{"formula": "aqueous-phase Si-C oxidation of Si(OH)F2-CH2SiH3 (cluster model of either SiC or SiCO) by H2SO5", "case": "3 additional explicit water molecules, 1 M preassociated etchant, stepwise oxidation", "xc": "ωB97M-V/SMD//B3LYP-D4", "remark": "this method missed its lab check; probably too high, as this functional overestimates saddles with a long O-O bond", "free-energy barrier height of TS2 vs. free reactants (C–O made, Si–C and O–O broken, H transferred), 25 °C [kJ mol⁻¹]": 134.1}
{"formula": "aqueous-phase reaction of GeH3-OH with F⁻ that breaks the Ge–O bond", "case": "with 3 extra explicit water molecules and 1 M etchant, via an associative route", "xc": "ωB97M-V/SMD//B3LYP-D4", "remark": "this method missed its lab check; no saddle was found, so a constrained structure stands in for it; in ωB97M-V/SMD it lies below a neighboring minimum, so is no barrier from that side; a structure keeps a stray imaginary mode", "ΔG(TS2, Ge–O cleavage + H transfer) vs. separated reactants at 25 °C [kJ mol⁻¹]": 82.7}
{"formula": "Si nitride Si-N scission by H3PO4 (Si(OH)3-NHSi(NH2)3 cluster, aqueous phase)", "case": "with 3 extra explicit water molecules and 1 M etchant, via an associative route", "xc": "LC-ωPBE-D3(BJ)/SMD//B3LYP-D4", "remark": "this method missed its lab check; in ωB97M-V/SMD it lies below a neighboring minimum, so is no barrier from that side", "Gibbs free energy of TS2 (Si–N bond cleavage) relative to the separated reactants at 25 °C [kJ mol⁻¹]": -8.2}